First-principles data

RbNiO₆I in P312, no. 149; LDA+U (remark: without LO-TO splitting); highest phonon wavenumber at q = 0 (without LO–TO splitting) 678 cm⁻¹
NaCrSe₂ in P3̄m1, no. 164; PBEsol; lattice parameter along the a axis 3.707 angstrom; lattice constant c 6.813 angstrom; calculated density 4.771 g cm⁻³; mean nearest-neighbour distance 2.639 angstrom; min. Na–1NN distance 2.971 angstrom; distance from sodium to the furthest atom in its first coordination sphere 2.971 angstrom